Computed values

| Formula | Case | Method | Remark | Result |
|---|---|---|---|---|
| clean TiN(100) surface | ordered monolayer of the thiol C6H5F9S (R-SH → RS* + ½ H2, R = 1H,1H,2H,2H-perfluorohexyl) | rev-vdW-DF2 | not checked against measurements; a small difference, which magnifies errors | ΔE_rxn per additional molecule for a coverage change from 2.80 to 3.20 nm⁻² (exothermic if negative) -1.5 eV; ΔE_rxn per additional molecule for a coverage change from 3.20 to 3.74 nm⁻² (exothermic if negative) -1.3 eV |
| clean tantalum (110) surface | ordered monolayer of the sulfonic acid C10H5F17O3S (R-SO3H → RSO3* + ½ H2, R = 1H,1H,2H,2H-perfluorodecyl) | BEEF-vdW on rev-vdW-DF2 geometries | not checked against measurements; a small difference, which magnifies errors | ΔE_rxn per additional molecule for a coverage change from 2.61 to 3.26 nm⁻² (exothermic if negative) -3.8 eV; ΔE_rxn per additional molecule for a coverage change from 3.26 to 3.72 nm⁻² (exothermic if negative) -2.1 eV |
| bare tetragonal SrTiO3(001), TiO2-ended | ordered monolayer of the amine C4H11N (R-NH2 → RNH2*, R = butyl) | BEEF-vdW on rev-vdW-DF2 geometries | not checked against measurements; a small difference, which magnifies errors | ΔE_rxn per additional molecule for a coverage change from 3.30 to 4.95 nm⁻² (exothermic if negative) -0.8 eV |
| clean silver (111) surface | ordered monolayer of the amine C10H6F17N (R-NH2 → RNH2*, R = 1H,1H,2H,2H-perfluorodecyl) | optB88-vdW on rev-vdW-DF2 geometries | not checked against measurements; a small difference, which magnifies errors | ΔE_rxn per additional molecule for a coverage change from 2.32 to 2.78 nm⁻² (exothermic if negative) -1.9 eV; ΔE_rxn per additional molecule for a coverage change from 2.78 to 3.47 nm⁻² (exothermic if negative) -1.6 eV |
| clean platinum (111) surface | ordered monolayer of the carboxylic acid C9H18O2 (R-COOH → RCOO* + ½ H2, R = octyl) | r2SCAN+rVV10 on rev-vdW-DF2 geometries | not checked against measurements; a small difference, which magnifies errors | ΔE_rxn per additional molecule for a coverage change from 3.75 to 4.28 nm⁻² (exothermic if negative) -1.1 eV; ΔE_rxn per additional molecule for a coverage change from 4.28 to 5.00 nm⁻² (exothermic if negative) -1.2 eV |
| hydroxylated rutile SnO2(110), with 4.7 terminal OH and 4.7 bridging OH per nm² | ordered monolayer of the aminosilane C8H21NSi (O-H* + R-SiMe2(NMe2) → O-SiMe2R* + HNMe2, R = butyl) | BEEF-vdW on rev-vdW-DF2 geometries | not checked against measurements; sensitive to the slab's thickness; a small difference, which magnifies errors | ΔE_rxn per additional molecule for a coverage change from 2.33 to 3.11 nm⁻² (exothermic if negative) 1.4 eV |
| bare wurtzite ZnO(10-10) | ordered monolayer of the phosphonic acid C12H24F3O3P (R-PO(OH)2 → RPO3H* + H*, R = 12,12,12-trifluorododecyl, H* on a surface anion) | r2SCAN+rVV10 on rev-vdW-DF2 geometries | not checked against measurements; a small difference, which magnifies errors; at one density or more, protons moved, so the layer isn't quite the equation's product | ΔE_rxn per additional molecule for a coverage change from 2.39 to 2.98 nm⁻² (exothermic if negative) -4.5 eV; ΔE_rxn per additional molecule for a coverage change from 2.98 to 3.98 nm⁻² (exothermic if negative) -3.2 eV |
| clean GaN(10-10) surface | ordered monolayer of the carboxylic acid C7H5F9O2 (R-COOH → RCOO* + H*, R = 1H,1H,2H,2H-perfluorohexyl, H* on a surface anion) | r2SCAN+rVV10 on rev-vdW-DF2 geometries | not checked against measurements; a small difference, which magnifies errors | ΔE_rxn per additional molecule for a coverage change from 2.03 to 2.43 nm⁻² (exothermic if negative) -3.9 eV; ΔE_rxn per additional molecule for a coverage change from 2.43 to 3.04 nm⁻² (exothermic if negative) -4.6 eV |